First-principles data

formula & symmetry & system & theory & remark & result \\
\hline
rock-salt magnesia & - & pair made of a gallium substitutional on magnesium and a lithium substitutional on magnesium (GaMg–LiMg), charge -1, spin 1/2, about C2v symmetry, nucleus: Mg with 6 O at 2.07 to 2.14 Å, 4.09 Å from the atom with the most spin, mean of 2 alike & HSE06 & this charge is never the stable one; the isotropic part lacks core polarization & isotropic HFCC of magnesium-25 -6.48 MHz; anisotropic ²⁵Mg hyperfine coupling constant b (A∥ = a + 2b) -0.29 MHz \\
reaction SiH2Cl2* → SiHCl2* + H* on Si-terminated IrSi(011) (axes b < a < c) precovered with 8.9 Cl per nm² & - & surface cell area 1.57 nm² & r²SCAN+rVV10//rev-vdW-DF2 & not checked against measurements; the layer rearranges into a higher form than its reference, and a lower one may exist; an adsorbed state may be short-lived & surface reaction energy ΔE, each adsorbate in its own cell -0.95 eV \\
zirconium orthosilicate & I4_1/amd, No. 141 & pair made of an oxygen monovacancy and a silicon monovacancy (VO–VSi), charge -3, spin 1/2, about Cs symmetry, nucleus: O with 1 Si at 1.62 Å and 2 Zr at 2.15 to 2.25 Å, 2.15 Å from the atom with the most spin & r²SCAN on HSE06 geometries & - & ¹⁷O nuclear quadrupole coupling e²Qq/h -2.56 MHz; Voronoi spin population of the atom 0.018 electrons \\
shorted FeCAP made of (001)-oriented Pca21 HfO2 and Mo(110) electrodes & - & 8 cation planes thick, bcc Mo strained to fit the film, abrupt single-domain model, polarization counted from cubic fluorite, with 1 O removed for each outermost cation at its top interface, at the top electrode & TASK on r²SCAN+rVV10 geometries & the same calculation in r2SCAN+rVV10 missed its lab check; includes any change in the interface's bonding & n-type SBH difference between polarization states (away from minus toward the electrode) 1.23 eV \\
oxygen vacancy in amorphous Sn–Zn–O (Sn:Zn = 2:1) & - & averaged over sites & DD-PBE0 & a learned potential made the glass; leaves out levels buried in the valence band, so may be too shallow; some of its traps are shallow in r2SCAN, and may ionise in a larger cell & filled Kohn-Sham defect level relative to the conduction band minimum, charge 0 -1.70 eV \\
a-Ga-Zn-O (cation ratio Ga:Zn = 2:1) & - & Ga atom (bonded to 4 O at 1.78 to 1.90 Å) (the higher in coupling of 2 such), defect-free, melt-quenched sample 7 & r2SCAN & such values missed their lab check; a learned potential made the glass; the sign means little, as η is near 1 & ⁷¹Ga C_Q 30.6 MHz; electric field gradient asymmetry parameter 0.90 \\
solid Cd(C8H18O4)(hfac)2 (C8H18O4 has SMILES COCCOCCOCCOC) & - & molecular crystal, space group Pna21, 4 formula units per primitive cell & rev-vdW-DF2 & - & density 1.810 g/cc; shortest lattice parameter 11.713 Å; intermediate lattice parameter 14.329 Å; maximum cell length 15.412 Å; Γ-point frequency of the lowest optical branch 9 cm⁻¹ \\
gas-phase reaction Pt(CH3O)2F4 + CH3OH → Pt(CH3O)3F3 + HF & - & - & PBE0-D3(BJ)//ωB97X-D3(BJ) & the same calculation in ωB97M-V missed its lab check on transition metals' reaction enthalpies; strong spin-orbit coupling is left out & 298 K reaction enthalpy -35.0 kJ/mol \\